crystal	symmetry	case	theory	remark	result
tetragonal Zn$_{2}$SnO$_{4}$	P4$_{1}$22, #91	Ag interstitial defect (Ag$_\text{i}$)	r2SCAN with HSE06 band edges	a lower state may be missing; such peaks were too low in GaN	luminescence band maximum for radiative capture of an electron by the defect with charge +2 1.32 eV
Ga3AlP4	P-43m	Sr on Al's site, an ordered alloy	r2SCAN with HSE06 band edges	such peaks were too low in GaN; this method missed its lab check on levels	luminescence band maximum for radiative capture of an electron by the defect with charge 0 1.25 eV
2H-MoTe$_{2}$	P6$_{3}$/mmc, #194	Mo-site Ni (Ni$_\text{Mo}$)	r2SCAN+rVV10 with HSE06 band edges	such peaks were too low in GaN; this method missed its lab check on levels	luminescence band maximum for radiative capture of an electron by the defect with charge +1 0.69 eV
zinc-blende BP	F-43m, #216	B-site Gd (Gd$_\text{B}$)	r2SCAN with HSE06 band edges	not converged with the cell's size; such peaks were too low in GaN	luminescence band maximum for radiative capture of an electron by the defect with charge +1 1.32 eV
rhombohedral LaAlO$_{3}$	R-3c, #167	N interstitial defect (N$_\text{i}$)	r2SCAN with HSE06 band edges	a lower state may be missing; such peaks were too low in GaN	luminescence band maximum for radiative capture of an electron by the defect with charge 0 1.51 eV
orthorhombic Si$_{2}$CN$_{4}$	Aea2, #41	Si-site La (La$_\text{Si}$)	r2SCAN with HSE06 band edges + a polaron self-interaction correction	the carriers may be the host's own; such peaks were too low in GaN; this method missed its lab check on levels	luminescence band maximum for radiative capture of an electron by the defect with charge 0 3.09 eV
tetragonal ordered Mg$_{0.5}$Zn$_{0.5}$Se	P-4m2, #115	Zn-site Cu (Cu$_\text{Zn}$), atomically ordered alloy	r2SCAN+rVV10 with HSE06 band edges	such peaks were too low in GaN; this method missed its lab check on levels	luminescence band maximum for radiative capture of an electron by the defect with charge 0 1.61 eV
cubic ordered ZnSe$_{0.25}$S$_{0.75}$	P-43m, #215	Zn-site Ru (Ru$_\text{Zn}$), atomically ordered alloy	r2SCAN with HSE06 band edges	such peaks were too low in GaN	luminescence band maximum for radiative capture of an electron by the defect with charge +1 1.41 eV
cubic ordered Mg$_{0.75}$Cd$_{0.25}$Te	P-43m, #215	Te-site Si (Si$_\text{Te}$), atomically ordered alloy	r2SCAN+rVV10 with HSE06 band edges	such peaks were too low in GaN	E$_{em}$ (radiative h⁺ capture, initial charge -1) 0.96 eV
monoclinic ordered Sc$_{0.125}$Al$_{0.875}$N	Cm, #8	Ag interstitial defect (Ag$_\text{i}$), atomically ordered alloy	r2SCAN with HSE06 band edges	a lower state may be missing; not converged with the cell's size; such peaks were too low in GaN	E$_{em}$ (radiative h⁺ capture, initial charge -1) 3.68 eV
InAl3As4	P-43m	interstitial C, an ordered alloy	r2SCAN with HSE06 band edges	a lower state may be missing; such peaks were too low in GaN	luminescence band maximum for radiative capture of an electron by the defect with charge +1 0.75 eV
monoclinic ordered In$_{0.125}$Al$_{0.875}$N	Cm, #8	In-site vanadium, atomically ordered alloy	r2SCAN with HSE06 band edges	such peaks were too low in GaN; this method missed its lab check on levels	E$_{em}$ (radiative h⁺ capture, initial charge 0) 1.83 eV
ZnTe	-	Zn-site Pb (Pb$_\text{Zn}$)	r2SCAN+rVV10 with HSE06 band edges	such peaks were too low in GaN	luminescence band maximum for radiative capture of an electron by the defect with charge +1 1.44 eV
cubic ordered Mg$_{0.25}$Zn$_{0.75}$Se	P-43m, #215	Zn-site C (C$_\text{Zn}$), atomically ordered alloy	r2SCAN with HSE06 band edges	such peaks were too low in GaN	E$_{em}$ (radiative h⁺ capture, initial charge 0) 0.81 eV
cristobalite-like GeSe2	I-42d	Cu on Ge's site	r2SCAN+rVV10 with HSE06 band edges	such peaks were too low in GaN; this method missed its lab check on levels	E$_{em}$ (radiative h⁺ capture, initial charge -2) 1.09 eV
MgZnO2	Pmc21	Ru on Mg's site, an ordered alloy	r2SCAN with HSE06 band edges	such peaks were too low in GaN	E$_{em}$ (radiative h⁺ capture, initial charge 0) 1.94 eV
HfZrO4	P-1	Br on O's site, an ordered alloy, on the 2i site with 1 Hf + 2 Zr + 1 O neighbours at a mean 2.20 Å	r2SCAN with HSE06 band edges	such peaks were too low in GaN; this method missed its lab check on levels	luminescence band maximum for radiative capture of an electron by the defect with charge +3 1.70 eV
ferroelectric LiNbO3	R3c	Au on Li's site	r2SCAN with HSE06 band edges	such peaks were too low in GaN	E$_{em}$ (radiative h⁺ capture, initial charge +1) 1.42 eV
α-quartz GeO2	P3121	Ce on Ge's site	r2SCAN with HSE06 band edges + a polaron self-interaction correction	such peaks were too low in GaN; not checked against measurements	luminescence band maximum for radiative capture of an electron by the defect with charge +1 2.45 eV